First-principles data

PBEsol on HSE06 geometries gives N on O's site next to N on O's site in θ-Al2O3 [C2/m] (charge -1, spin 1/2, on the O site with 3 Al at a mean 1.79 Å and the O site with 3 Al at a mean 1.79 Å, about C2h symmetry, nucleus: Al with 3 O at 1.77 to 1.80 Å and 1 N at 1.78 Å, 1.78 Å from the atom with the most spin, mean of 4 alike) (remark: this charge is never the stable one; the isotropic part lacks core polarization) a ²⁷Al isotropic hyperfine coupling constant of -19.1 MHz and a ²⁷Al dipolar hyperfine coupling b (A∥ = a_iso + 2b) of -1.07 MHz. HSE06 hybrid DFT gives the (Ca_Al–Sc_Al) defect complex in w-aluminum nitride (charge 0, spin 1/2, about C1 symmetry, nucleus: Al with 4 N at 1.85 to 1.90 Å, 1.9 Å from the atom with the most spin) (remark: the isotropic part lacks core polarization) a ²⁷Al isotropic hyperfine coupling constant of -28.6 MHz and a ²⁷Al dipolar hyperfine coupling b (A∥ = a_iso + 2b) of 0.90 MHz. DD-PBE0 on HSE06 geometries predicts that the (Al_Hf–H_i) defect complex in ordered Hf0.5Zr0.5O2 [Pc] (polar orthorhombic phase, Hf and Zr in alternate (001) planes, charge +1, spin 1/2, about C1 symmetry, nucleus: Al with 6 O at 1.86 to 2.14 Å and 1 H at 2.13 Å, part of the defect, 2.14 Å from the atom with the most spin) (remark: a lower, rearranged state exists; the isotropic part lacks core polarization) has a ²⁷Al isotropic hyperfine coupling constant of -13.1 MHz and a ²⁷Al dipolar hyperfine coupling b (A∥ = a_iso + 2b) of 0.94 MHz. HSE06 hybrid DFT predicts that the (Al_Hf–Ta_Hf) defect complex in monoclinic hafnium oxide [P21/c] (charge -1, spin 1/2, about C1 symmetry, nucleus: Al with 6 O at 1.85 to 2.10 Å, part of the defect, 3.76 Å from the atom with the most spin) (remark: the isotropic part lacks core polarization) has a ²⁷Al isotropic hyperfine coupling constant of 3.79 MHz and a ²⁷Al dipolar hyperfine coupling b (A∥ = a_iso + 2b) of 0.48 MHz. DD-PBE0 on HSE06 geometries predicts that the (Al_Y–Si_Y) defect complex in cubic yttrium oxide [Ia-3] (charge 0, spin 1/2, on the Y site with 6 O at a mean 2.28 Å and the Y site with 6 O at a mean 2.28 Å, about C1 symmetry, nucleus: Al with 5 O at 1.84 to 2.08 Å, part of the defect, 5.55 Å from the atom with the most spin) (remark: this charge is never the stable one; the isotropic part lacks core polarization) has a ²⁷Al isotropic hyperfine coupling constant of 1.64 MHz and a ²⁷Al dipolar hyperfine coupling b (A∥ = a_iso + 2b) of 0.07 MHz. HSE06 hybrid DFT predicts that Al on Si's site next to interstitial F in 4H-SiC [P63mc] (4H polytype, charge -1, spin 1/2, on the hexagonal site of Si, about C1 symmetry, nucleus: Al with 1 F at 1.77 Å and 3 C at 1.94 to 1.99 Å, part of the defect, 2.44 Å from the atom with the most spin) (remark: this charge is never the stable one; the isotropic part lacks core polarization) has a ²⁷Al isotropic hyperfine coupling constant of -16.4 MHz and a ²⁷Al dipolar hyperfine coupling b (A∥ = a_iso + 2b) of 6.57 MHz.